compound & system & functional & remark & segregation energy referenced to the solute's lowest-energy site in bulk Ru (negative values favor segregation) [eV] \\
\hline
grain-boundary diffusion of C along the (10-11)[1-210] symmetric tilt boundary of hcp Ru & - & r²SCAN & this method missed its lab check & -0.45 \\
N diffusion along the coincidence interface of Ru(0001) with N-terminated WC-type TaN(0001) & domain-matched at 16:13 surface unit cells, 13.9° twist, TaN carrying strains of 2.2% and 2.2% & GGA-PBEsol & the same calculation in r2SCAN missed its lab check; an idealized interface; some host atoms leave their sites in the lowest form & -0.58 \\
interfacial diffusion of Ga at the Ru(0001)/TiN(111) coincidence interface with Ti-terminated TiN & domain-matched at 16:13 surface unit cells, 13.9° twist, TiN carrying strains of 0.3% and 0.3% & r²SCAN & this method missed its lab check; an idealized interface & -0.53 \\
Cu diffusion along the coincidence interface of Ru(0001) with N-terminated wurtzite AlN(000-1) & matched at 4:3 surface cells, rotated by 30°, AlN strained by 0.5% and 0.5% & GGA-PBEsol & the same calculation in r2SCAN missed its lab check; an idealized interface & -0.68 \\
C diffusion along the coincidence interface of Ru(0001) with β-Si3N4(0001) & domain-matched at 25:3 surface unit cells, 30° twist, Si3N4 carrying strains of 2.6% and 2.6% & GGA-PBEsol & the same calculation in r2SCAN missed its lab check; an idealized interface & -1.19 \\